Formula	Space group	System	Theory	Volume [Å³/atom]
InAu5Sb	P4/mmm	-	r²SCAN	20.3
Al3Mn2	I4/mmm	-	GGA-PBEsol	12.7
Cu2NaKSe2	P-3m1	-	HSE	22.4
In2CuPSe2	I-4m2	at p = 8 GPa	BLYP+SOC	24.1
La2KF7	Cmmm	-	PET-MAD-S 1.6 (machine-learned potential)	20.0
MgAs2O6	P-31m	-	rev-vdW-DF2	10.2
Sr2MgAlIn2	Cm	+1.5% uniaxial strain along [010]	r²SCAN	29.1
ZrNa2Rb2S3Se	P1	-	PET-OMat-S (machine-learned potential)	37.6